1. amorphous SiO2 of ordinary density, built by bond switching, reaction Si-O + NH3 → Si-NH2 + H-O of one molecule with one Si-O bond, at one 1.62 Å bond picked as typical, with the attacked Si bonded to 4 O, and the leaving O to 2 Si at an angle of 157° to the bond: transition-state theory on r2SCAN+rVV10 (remark: not checked against measurements; the glass is a bond-switching model; no tunnelling or back reaction) log10 of the attempt frequency in s⁻¹ at 900 °C, including the zero-point energy factor 12.2
2. amorphous HfAl2O5, reaction Al-O + H2O → Al-OH + H-O of one molecule with one Al-O bond, at one 1.77 Å bond picked as typical, with the attacked Al bonded to 4 O, and the leaving O to 2 Al and 1 Hf at angles of 113° and 142° to the bond: transition-state theory on r2SCAN+rVV10 (remark: not checked against measurements; a learned potential made the glass; other bonds change too; includes the molecule's move from another atom, where it may react more easily; rough, as the saddle's unstable mode wasn't resolved; the attacked bond doesn't fully break; a higher saddle may lie on the way; no tunnelling or back reaction) log10 of the attempt frequency in s⁻¹ at 25 °C, including the zero-point energy factor 14.3, log10 of the attempt frequency in s⁻¹ at 400 °C, including the zero-point energy factor 13.4, log10 of the attempt frequency in s⁻¹ at 900 °C, including the zero-point energy factor 13.2
3. hydrogenated a-SiC containing 42 atom % H (Si40C44H60 supercell), reaction Si-C + HF → Si-F + H-C of one molecule with one Si-C bond, one Si–C bond (1.9 Å, chosen for a low saddle-point energy), Si under attack 4-fold coordinated by C, leaving C 4-fold by Si at 86°, 121° and 122° to the bond: transition-state theory on r2SCAN+rVV10 (remark: not checked against measurements; the glass is a bond-switching model; no tunnelling or back reaction) log10 of the attempt frequency in s⁻¹ at 25 °C, including the zero-point energy factor 13.5, log10 of the rate constant in s⁻¹ from the pre-reaction complex at 400 °C 5.7, log10 per-bond rate (s⁻¹, equilibrated with 1 bar of gas, 400 °C) 1.9, log10 of the attempt frequency in s⁻¹ at 400 °C, including the zero-point energy factor 12.8, log10 of the rate constant in s⁻¹ from the pre-reaction complex at 900 °C 8.5, log10 per-bond rate (s⁻¹, equilibrated with 1 bar of gas, 900 °C) 3.5
4. amorphous organosilicate dielectric (SiCOH) with a CH2 bridge fraction of 0.25 (model composition Si32C16O48H32), reaction Si-C + HCl → Si-Cl + H-C of one molecule with one Si-C bond, one bond selected for low E_TS, r = 1.87 Å, θ(Si–C–X) = 108°/108°/120°, nearest neighbors of attacked Si: 2 O and 2 C, of leaving C: 2 H and 2 Si: transition-state theory on r2SCAN+rVV10 (remark: not checked against measurements; the glass is a bond-switching model; no tunnelling or back reaction) log10 of the attempt frequency in s⁻¹ at 25 °C, including the zero-point energy factor 12.1, log10 of the rate constant in s⁻¹ from the pre-reaction complex at 400 °C 2.2, log10 per-bond rate (s⁻¹, equilibrated with 1 bar of gas, 400 °C) -3.0, log10 of the attempt frequency in s⁻¹ at 400 °C, including the zero-point energy factor 12.5, log10 of the rate constant in s⁻¹ from the pre-reaction complex at 900 °C 6.7, log10 per-bond rate (s⁻¹, equilibrated with 1 bar of gas, 900 °C) 0.8
5. B- and P-doped silica glass with B:P:Si = 3:2:14 (simulated as Si28B6P4O75), reaction P-O + H2O → P-OH + H-O of one molecule with one P-O bond, attack at P 4-fold coordinated by O, leaving O linked to 1 P and 1 Si with a 122° bond angle, one 1.58 Å bond chosen for low product energy: transition-state theory on r2SCAN+rVV10 (remark: not checked against measurements; the glass is a bond-switching model; other bonds change too; no tunnelling or back reaction) log10 of the attempt frequency in s⁻¹ at 900 °C, including the zero-point energy factor 11.7
6. Y2Si2O7 with an amorphous structure, reaction Si-O + H2O → Si-OH + H-O of one molecule with one Si-O bond, one site chosen for a low-lying TS, bond length 1.57 Å, attacked Si neighbors: 4 O, leaving O neighbors: 1 Si + 1 Y, Si–O–Y angle: 139°: transition-state theory on r2SCAN+rVV10 (remark: not checked against measurements; a learned potential made the glass; other bonds change too; the highest of 2 saddles; includes the molecule's move from another atom, where it may react more easily; rough, as the saddle's unstable mode wasn't resolved; the attacked bond doesn't fully break; a higher saddle may lie on the way; no tunnelling or back reaction) log10 of the attempt frequency in s⁻¹ at 25 °C, including the zero-point energy factor 12.8, log10 of the attempt frequency in s⁻¹ at 400 °C, including the zero-point energy factor 12.8, log10 of the attempt frequency in s⁻¹ at 900 °C, including the zero-point energy factor 12.8
7. a-BN with sp² hybridization, reaction B-N + H2 → B-H + H-N of one molecule with one B-N bond, one scissile bond of 1.48 Å selected for a low-lying transition state, with 3 N around the target B and 3 B around the leaving N, whose other bonds are at 102° and 143° to it: transition-state theory on r2SCAN+rVV10 (remark: not checked against measurements; the glass is a bond-switching model; the highest of 3 saddles; the H passes by way of another atom; no tunnelling or back reaction) log10 of the attempt frequency in s⁻¹ at 900 °C, including the zero-point energy factor 9.7
8. Si32P4O74 model of phosphosilicate glass with one phosphorus atom per eight silicon atoms, reaction Si-O + NH3 → Si-NH2 + H-O of one molecule with one Si-O bond, at one 1.63 Å bond picked for a low transition state and for a low product, with the attacked Si bonded to 4 O, and the leaving O to 1 P and 1 Si at an angle of 155° to the bond: transition-state theory on r2SCAN+rVV10 (remark: not checked against measurements; the glass is a bond-switching model; a higher saddle may lie on the way; no tunnelling or back reaction) log10 of the attempt frequency in s⁻¹ at 25 °C, including the zero-point energy factor 13.9, log10 of the rate constant in s⁻¹ from the pre-reaction complex at 400 °C 5.2, log10 per-bond rate (s⁻¹, equilibrated with 1 bar of gas, 400 °C) 1.7, log10 of the attempt frequency in s⁻¹ at 400 °C, including the zero-point energy factor 13.3, log10 of the rate constant in s⁻¹ from the pre-reaction complex at 900 °C 8.5, log10 per-bond rate (s⁻¹, equilibrated with 1 bar of gas, 900 °C) 3.2
9. organosilicate glass (SiCOH) with one methyl group to three Si (modelled as Si30C10O55H30), reaction Si-CH3 + HCl → Si-Cl + CH4 of one molecule with one Si-CH3 bond, at one 1.84 Å bond picked for a low transition state, with the attacked Si bonded to 3 O and 1 C, and the leaving C to 3 H and 1 Si at angles of 110°, 111° and 112° to the bond: transition-state theory on r2SCAN+rVV10 (remark: not checked against measurements; the glass is a bond-switching model; no tunnelling or back reaction) log10 of the attempt frequency in s⁻¹ at 25 °C, including the zero-point energy factor 11.8, log10 of the rate constant in s⁻¹ from the pre-reaction complex at 400 °C -3.0, log10 per-bond rate (s⁻¹, equilibrated with 1 bar of gas, 400 °C) -6.5, log10 of the attempt frequency in s⁻¹ at 400 °C, including the zero-point energy factor 11.7, log10 of the rate constant in s⁻¹ from the pre-reaction complex at 900 °C 3.2, log10 per-bond rate (s⁻¹, equilibrated with 1 bar of gas, 900 °C) -1.2
10. hydrogenated amorphous silicon carbonitride (a-SiCN:H, 39 at.% H, Si36N22C28H54 cell), reaction Si-C + HF → Si-F + H-C of one molecule with one Si-C bond, one typical bond, r = 1.89 Å, θ(Si–C–X) = 107°/110°/115°, nearest neighbors of attacked Si: 3 N and 1 C, of leaving C: 2 H and 2 Si: transition-state theory on r2SCAN+rVV10 (remark: not checked against measurements; the glass is a bond-switching model; no tunnelling or back reaction) log10 of the attempt frequency in s⁻¹ at 25 °C, including the zero-point energy factor 14.1, log10 of the rate constant in s⁻¹ from the pre-reaction complex at 400 °C -2.4, log10 per-bond rate (s⁻¹, equilibrated with 1 bar of gas, 400 °C) -6.9, log10 of the attempt frequency in s⁻¹ at 400 °C, including the zero-point energy factor 13.3, log10 of the rate constant in s⁻¹ from the pre-reaction complex at 900 °C 4.1, log10 per-bond rate (s⁻¹, equilibrated with 1 bar of gas, 900 °C) -1.4
11. F-doped silicon oxide (SiOF) with 7 at.% F (amorphous Si36F8O68 model), reaction Si-F + HF → Si-F + HF of one molecule with one Si-F bond, cleavage of one 1.59 Å bond chosen for a low-lying product, between an attacked Si bonded to 1 F and 3 O and a leaving F bonded to 1 Si: transition-state theory on r2SCAN+rVV10 (remark: not checked against measurements; the glass is a bond-switching model; no tunnelling or back reaction) log10 of the attempt frequency in s⁻¹ at 25 °C, including the zero-point energy factor 13.2, log10 of the rate constant in s⁻¹ from the pre-reaction complex at 400 °C 0.4, log10 per-bond rate (s⁻¹, equilibrated with 1 bar of gas, 400 °C) -3.0, log10 of the attempt frequency in s⁻¹ at 400 °C, including the zero-point energy factor 12.5, log10 of the rate constant in s⁻¹ from the pre-reaction complex at 900 °C 5.3, log10 per-bond rate (s⁻¹, equilibrated with 1 bar of gas, 900 °C) 0.7
12. Si4O5N2 with an amorphous structure, reaction Si-O + H2O → Si-OH + H-O of one molecule with one Si-O bond, at one 1.67 Å bond in a bridge with Si–O–Si angle 91°, chosen for an energetically low product, nearest neighbours 3 O and 1 N for the attacked Si and 2 Si for the leaving O: transition-state theory on r2SCAN+rVV10 (remark: not checked against measurements; a learned potential made the glass; the highest of 3 saddles; rough, as the saddle's unstable mode wasn't resolved; no tunnelling or back reaction) log10 of the attempt frequency in s⁻¹ at 900 °C, including the zero-point energy factor 11.5